First-principles data

substitutional B at a top-layer Al site of the Al-terminated Al3Ti(110) surface; r²SCAN+rVV10 on rescaled rev-vdW-DF2 geometries (remark: the same calculation in rev-vdW-DF2 missed its lab check on pure metals); B-on-Al defect formation energy E_f (chemical potentials: gas-phase BH3 − 3/2 H2 for B, elemental solid for Al): 0.43 eV; segregation energy relative to the equivalent site 5.4 Å below the surface (negative if this site is favored): -0.68 eV
Al_Si in TiSi(210) (Si/Ti-terminated, site depth 0.7 Å), axes b < c < a; rev-vdW-DF2 (remark: this method missed its lab check on pure metals); substitution energy of Al for Si relative to bulk Al and bulk Si: 1.02 eV; segregation energy relative to the equivalent site 5.0 Å below the surface (negative if this site is favored): 0.09 eV
Ru substituting for one Si atom at a depth of 2.3 Å in Mo/Si-terminated tetragonal MoSi2(110); BEEF-vdW on rescaled rev-vdW-DF2 geometries (remark: the same calculation in rev-vdW-DF2 missed its lab check on pure metals); substitution energy of Ru for Si relative to bulk Ru and bulk Si: 2.37 eV; segregation energy relative to the equivalent site 4.5 Å below the surface (negative if this site is favored): -0.76 eV
As in place of one Si atom 4.5 Å below the Si-terminated IrSi(011) surface, axes b < a < c; rev-vdW-DF2 (remark: this method missed its lab check on pure metals; a whole plane shifted sideways, so it may depend on the slab's size); As-on-Si defect formation energy E_f (chemical potentials: gas-phase AsH3 − 3/2 H2 for As, elemental solid for Si): 0.10 eV
W_Co in CoSi(100) (Co/Si-terminated, site depth 4.3 Å); RPBE on rescaled rev-vdW-DF2 geometries (remark: the same calculation in rev-vdW-DF2 missed its lab check on pure metals; the clean slab may be magnetic); reaction energy for substituting W for Co, consuming solid W and forming ferromagnetic solid Co: 2.30 eV
F in place of one Ni atom 1.6 Å below the Ni/Si-terminated NiSi(010) surface, axes b < a < c, F relaxes off the site; rev-vdW-DF2 (remark: this method missed its lab check on pure metals; metastable, as the impurity lies over 1 eV lower away from the site); formation energy of substitutional F on the Ni site, with μ_F from gas-phase HF − ½ H2 and μ_Ni from ferromagnetic bulk Ni: 3.28 eV; segregation energy relative to the equivalent site 5.0 Å below the surface (negative if this site is favored): 0.09 eV
single Zn_Si defect 3.0 Å beneath the Si-terminated NiSi2(111) surface; rev-vdW-DF2 (remark: this method missed its lab check on pure metals); substitution energy of Zn for Si relative to bulk Zn and bulk Si: -0.27 eV; segregation energy relative to the equivalent site 4.6 Å below the surface (negative if this site is favored): 0.03 eV
Zn in place of one Mo atom 5.2 Å below the Mo(111) surface; RPBE on rescaled rev-vdW-DF2 geometries (remark: the same calculation in rev-vdW-DF2 missed its lab check on pure metals); substitution energy of Zn for Mo relative to bulk Zn and bulk Mo: 0.96 eV
W(100) slab with a single B-for-W substitution at 4.6 Å depth, B shifts off the site during geometry optimization; RPBE on rescaled rev-vdW-DF2 geometries (remark: the same calculation in rev-vdW-DF2 missed its lab check on pure metals); B-on-W defect formation energy E_f (chemical potentials: gas-phase BH3 − 3/2 H2 for B, elemental solid for W): 2.11 eV
substitutional In at a lattice site 4.6 Å below the stepped Ir(211) surface; rev-vdW-DF2 (remark: this method missed its lab check on pure metals); In-on-Ir defect formation energy E_f (chemical potentials: gas-phase InH3 − 3/2 H2 for In, elemental solid for Ir): -1.27 eV
Si in place of one Ru atom 1.3 Å below the Al-terminated RuAl(100) surface; RPBE on rescaled rev-vdW-DF2 geometries (remark: the same calculation in rev-vdW-DF2 missed its lab check on pure metals); substitution energy of Si for Ru relative to bulk Si and bulk Ru: 1.46 eV; segregation energy relative to the equivalent site 4.3 Å below the surface (negative if this site is favored): 0.74 eV
As_Si in Ti5Si3(0001) (Si/Ti-terminated, site depth 5.1 Å); BEEF-vdW on rescaled rev-vdW-DF2 geometries (remark: the same calculation in rev-vdW-DF2 missed its lab check on pure metals); As-on-Si defect formation energy E_f (chemical potentials: gas-phase AsH3 − 3/2 H2 for As, elemental solid for Si): -1.01 eV